DFT results

| formula | case | method | remark | result |
|---|---|---|---|---|
| α-cristobalite SiO₂(101) surface with 4.9 single silanol groups/nm² | reaction O-Mg(C5H5)* + N2H4 → O-Mg(NHNH2)* + CpH (co-reactant's ligand exchange; following O-H* + MgCp2 → O-Mg(C5H5)* + CpH; the grafted Mg is bonded to one O and one OH of the surface), 1.63 nm² supercell | r²SCAN+rVV10 | this method missed its lab check on barriers; a lower path may exist | energy barrier relative to the adsorbed reactants 1.15 eV; energy of the transition state with respect to the infinitely separated reactants -0.03 eV |
| β-Si₃N₄(0001) with 6.0 × 10¹⁴ NH₂/cm² and 6.0 × 10¹⁴ NH/cm² | etch step (*N)2(*NH)Si(CH3) + HCl(g) → (*N)2(*NH)SiCl + CH4(g) (HCl replacing CH3), 1.50 nm² surface cell | RPBE//r²SCAN+rVV10 | r2SCAN+rVV10 missed its lab check on barriers; a higher saddle may lie on the way; a proton is already shared or passed in the adsorbed state; the saddle may be that of another motion | activation barrier relative to the adsorbed reactants 1.82 eV; maximum energy increase from any state to any later state along the reaction path, counting desorption 1.82 eV |
| clean Si(111)-2×2 with adatoms | reaction Si3H8(g) → SiH(SiH3)2* + H* (dissociative adsorption; SiH(SiH3)2 goes to the Si adatom and H to the Si rest atom) at an adatom and the nearest rest atom (bare Si and bare Si), 1.54 nm² cell | r²SCAN+rVV10 | this method missed its lab check on barriers | energy barrier relative to the adsorbed reactants 0.56 eV; energy of the transition state with respect to the infinitely separated reactants 0.14 eV; reverse activation energy 2.33 eV; overall barrier E_b (biggest climb from any state to a downstream state in the energy diagram) 0.56 eV |
| (111)-oriented germanium in which every top surface atom carries one F atom | etch step (*Ge)2GeF2 + H2O(g) → (*Ge)GeF2(OH) + *GeH (H2O breaking the Ge-Ge back bond; once the site has reacted with 1 F2), 1.25 nm² surface cell | HSE06-D3(BJ)//r²SCAN+rVV10 with a ωB97M-V cluster correction | r2SCAN+rVV10 missed its lab check on barriers; an adsorbed atom starts beneath the surface | activation barrier relative to the adsorbed reactants 1.32 eV; E_TS (relative to separated reactants) 0.85 eV; reverse activation energy 0.69 eV |